Calculated properties

RPBE//r2SCAN+rVV10 gives the reaction Mg(py)* + 2 F* → Mg vacancy + MgF2(py)(g) (py = pyridine) at a top Mg atom (originally bonded to 5 F) on MgF2(110) surface (1.58 nm² cell) (remark: not checked against measurements) a ΔE_des of the etch product of 3.89 eV.
rev-vdW-DF2//r2SCAN+rVV10 gives the reaction Al(CF3COO)3* + 3 H* (on O) → Al vacancy holding 3 H + Al(CF3COO)3(g) at a top Al atom (originally bonded to 3 O) on bare alpha-Al2O3(0001) (1.37 nm² cell) (remark: not checked against measurements; a state may be metastable) a ΔE_des of the etch product of 5.62 eV.
r2SCAN+rVV10 predicts that the reaction Zn(CH3COO)2* + 2 H* (on O) → Zn vacancy holding 2 H + Zn(CH3COO)2(g) at a top Zn atom (originally bonded to 3 O) on clean wurtzite ZnO(10-10) surface (1.34 nm² cell) (remark: not checked against measurements; a state may be metastable) has a ΔE_des of the etch product of 3.77 eV.
RPBE//r2SCAN+rVV10 gives the reaction In(CH3COO)3* + 3 H* (on O) → In vacancy holding 3 H + In(CH3COO)3(g) at a top In atom (originally bonded to 5 O) on clean bixbyite In2O3(111) (1.78 nm² cell) (remark: not checked against measurements; a state may be metastable) a ΔE_des of the etch product of 1.02 eV.
rev-vdW-DF2//r2SCAN+rVV10 predicts that the reaction Ga(HCOO)* + 2 F* → Ga vacancy + GaF2(HCOO)(g) at a top Ga atom (originally bonded to 3 F and 2 O) on fluorinated β-Ga2O3(010), with 11.6 F per nm² (1.37 nm² cell) (remark: not checked against measurements; the surface is metastable, as it has a lower form) has a ΔE_des of the etch product of 4.49 eV.
ωB97M-V//r2SCAN+rVV10 predicts that the reaction Hf(PEt3)2* + 4 Cl* → Hf vacancy + HfCl4(PEt3)2(g) at a top Hf atom (originally bonded to 4 O and 3 Cl) on chlorinated m-HfO2(-111) with 9.2 Cl/nm² (1.31 nm² cell) (remark: not checked against measurements; crowded by its periodic images; includes the strain of a crowded layer; may include a rearrangement of the surface) has a ΔE_des of the etch product of 2.37 eV.
rev-vdW-DF2//r2SCAN+rVV10 gives the reaction Al(SCH3)2* + F* → AlF(SCH3)2(g) at the added Al atom (originally bonded to 5 F) on α-AlF3(01-12) with a single AlF3 ad-unit (1.92 nm² cell) (remark: not checked against measurements) a ΔE_des of the etch product of 3.30 eV.
rev-vdW-DF2//r2SCAN+rVV10 gives the reaction Ca(hfac)* + F* → Ca vacancy + CaF(hfac)(g) at a top Ca atom (originally bonded to 7 F) on CaF2(111) surface (1.52 nm² cell) (remark: not checked against measurements) a ΔE_des of the etch product of 4.88 eV.
RPBE//r2SCAN+rVV10 gives the reaction Cu(acac)* → Cu(acac)(g) at the added Cu atom (originally bonded to 3 Cu) on Cu(111) with a single adatom (1.37 nm² cell) (remark: not checked against measurements) a ΔE_des of the etch product of 1.19 eV.
rev-vdW-DF2//r2SCAN+rVV10 gives the reaction Zr(Me2amd)2* + 2 F* → Zr vacancy + ZrF2(Me2amd)2(g) (Me2amd = N,N'-dimethylacetamidinate) at a top Zr atom (originally bonded to already come out onto the surface, 6.4 Å from its site, and has 6 F) on F-terminated m-ZrO2(-111) (18.0 F nm⁻²) (in a rebuilt form of the surface, 1.33 nm² cell) (remark: not checked against measurements; includes a rearrangement of the surface; the surface has many rebuilt forms, and lower ones may exist; the surface is metastable, as it has a lower form) a ΔE_des of the etch product of 3.07 eV.
ωB97M-V//r2SCAN+rVV10 gives the reaction Hf(C2H5)3* + F* → Hf vacancy + HfF(C2H5)3(g) at a top Hf atom (originally bonded to 6 F) on amorphous HfF4 (1.39 nm² cell) (remark: not checked against measurements; one site of one small amorphous model) a ΔE_des of the etch product of 2.91 eV.
RPBE//r2SCAN+rVV10 predicts that the reaction Ni(THF)* + 2 Cl* → Ni vacancy + NiCl2(THF)(g) at a top Ni atom (originally bonded to 5 Cl) on NiCl2(10-14) (1.44 nm² cell) (remark: not checked against measurements) has a ΔE_des of the etch product of 1.13 eV.
rev-vdW-DF2//r2SCAN+rVV10 gives the reaction La(CO)2* + 3 F* → La vacancy + LaF3(CO)2(g) at a top La atom (originally bonded to 9 F) on LaF3(0001) surface (1.33 nm² cell) (remark: not checked against measurements; a state may be metastable) a ΔE_des of the etch product of 2.64 eV.
RPBE//r2SCAN+rVV10 predicts that the reaction Zr(NMe2)* + 3 F* → Zr vacancy + ZrF3(NMe2)(g) at a top Zr atom (originally bonded to 6 F) on β-ZrF4(100) slab (1.54 nm² cell) (remark: not checked against measurements) has a ΔE_des of the etch product of 0.73 eV.
RPBE//r2SCAN+rVV10 gives the reaction Hf(PMe3)2* + 4 F* → Hf vacancy + HfF4(PMe3)2(g) at a top Hf atom (originally bonded to 6 F) on HfF4(100) surface (1.52 nm² cell) (remark: not checked against measurements; a state may be metastable) a ΔE_des of the etch product of -0.72 eV.
RPBE//r2SCAN+rVV10 gives the reaction Al(py)2* + 3 F* → Al vacancy + AlF3(py)2(g) (py = pyridine) at a top Al atom (originally bonded to 4 F and 2 O) on amorphous AlOF (in a rebuilt form of the surface, 1.39 nm² cell) (remark: not checked against measurements; a state may be metastable; crowded by its periodic images; one site of one small amorphous model) a ΔE_des of the etch product of 0.81 eV.
HSE06-D3(BJ)//r2SCAN+rVV10 predicts that the reaction Y(NH3)2* + 3 F* → Y vacancy + YF3(NH3)2(g) at a top Y atom (originally bonded to 8 F) on YF3(010) surface (1.66 nm² cell) (remark: not checked against measurements; a state may be metastable) has a ΔE_des of the etch product of 4.12 eV.
HSE06-D3(BJ)//r2SCAN+rVV10 predicts that the reaction Ti(CH3)* + 3 F* → Ti vacancy + TiF3(CH3)(g) at a top Ti atom (originally bonded to 4 O and 2 F) on fluorinated anatase TiO2(101) surface bearing 10.3 F per nm² (1.16 nm² cell) (remark: not checked against measurements; a state may be metastable) has a ΔE_des of the etch product of 3.81 eV.
r2SCAN+rVV10 predicts that the reaction GaCl3* → Ga vacancy + GaCl3(g) at a top Ga atom (originally bonded to 5 F) on amorphous GaF3 (1.39 nm² cell) (remark: not checked against measurements; one site of one small amorphous model) has a ΔE_des of the etch product of 2.37 eV.
r2SCAN+rVV10 predicts that the reaction Sn(CH3)4* → Sn vacancy + Sn(CH3)4(g) at a top Sn atom (originally bonded to 5 O and 1 F) on fluorinated rutile SnO2(110) slab with 9.3 surface F per nm² (1.29 nm² cell) (remark: not checked against measurements; a state may be metastable; sensitive to the slab's thickness; the last uptake includes an O atom's return to its site) has a ΔE_des of the etch product of 0.88 eV.
RPBE//r2SCAN+rVV10 predicts that the reaction LaH3* → La vacancy + LaH3(g) at a top La atom (originally bonded to 8 Cl) on LaCl3(10-10) (1.96 nm² cell) (remark: not checked against measurements) has a ΔE_des of the etch product of 4.17 eV.
RPBE//r2SCAN+rVV10 predicts that the reaction Pd(CO)* + 2 Cl* → Pd vacancy + PdCl2(CO)(g) at a top Pd atom (originally bonded to 4 Cl) on (110)-oriented α-PdCl2 (1.55 nm² cell) (remark: not checked against measurements) has a ΔE_des of the etch product of 1.05 eV.